| Formula | Space group | Case | Functional | Result |
|---|---|---|---|---|
| CrIr2Ni9 | P4/mmm | on the lattice of CrFe2Ni9 | DFT-LDA | electronic DOS in a window of about ±0.4 eV centered on the Fermi energy 1.598 states/eV per atom; spin polarisation of the electronic states near the Fermi level 11.99 %; largest single-site spin moment (m_max) 1.767 Bohr magnetons |
| Ba₂CuFeO₃S | P4/nmm | - | DFT (PBEsol) | electronic DOS in a window of about ±0.4 eV centered on the Fermi energy 0.388 states/eV per atom; spin polarisation of the electronic states near the Fermi level -65.36 %; largest single-site spin moment (m_max) 3.558 Bohr magnetons |
| TaWMo₂S₈ | Cm | ε_biax = -3.6% in the (100) plane | DFT (r2SCAN) | electronic DOS in a window of about ±0.4 eV centered on the Fermi energy 0.281 states/eV per atom |
| Rh₄NiPdZn₆ | I4/mmm | - | SG4 | electronic DOS in a window of about ±0.4 eV centered on the Fermi energy 0.607 states/eV per atom |
| HfRhP | Pnma | - | OFR2 | electronic DOS in a window of about ±0.4 eV centered on the Fermi energy 0.215 states/eV per atom |
| BiO₂ | I4₁/amd | - | DFT (r2SCAN) | electronic DOS in a window of about ±0.4 eV centered on the Fermi energy 0.283 states/eV per atom; relative energy (rutile phase = 0) 29.33 meV atom⁻¹ |
| W₃ReMn₈ | P3m1 | - | DFT (PBEsol) | electronic DOS in a window of about ±0.4 eV centered on the Fermi energy 1.147 states/eV per atom |
| Ni₉AuSn₂ | P4/mmm | - | DFT (r2SCAN) | electronic DOS in a window of about ±0.4 eV centered on the Fermi energy 0.919 states/eV per atom; spin polarisation of the electronic states near the Fermi level -48.03 %; largest single-site spin moment (m_max) 0.681 Bohr magnetons |